corundum (Al₂O₃), Hf–N defect pair (Hf_Al–N_O), charge +1, spin 1/2, about C1 symmetry, nucleus: Al with 5 O at 1.86 to 2.00 Å and 1 N at 1.91 Å, 1.91 Å from the atom with the most spin
functional: DD-PBE0 on HSE06 geometries
remark: the isotropic part lacks core polarization
²⁷Al Fermi contact coupling A_iso: -20.2 MHz
²⁷Al anisotropic hyperfine constant b (A∥ = a + 2b): 1.33 MHz

wurtzite AlN (space group P63mc), Ge on Al's site next to a vacancy of Al, charge 0, spin 1, about C1 symmetry, nucleus: Al with 4 N at 1.87 to 1.92 Å, 4.59 Å from the atom with the most spin
functional: PBEsol on HSE06 geometries
remark: the isotropic part lacks core polarization
²⁷Al Fermi contact coupling A_iso: -10.7 MHz
²⁷Al anisotropic hyperfine constant b (A∥ = a + 2b): 0.37 MHz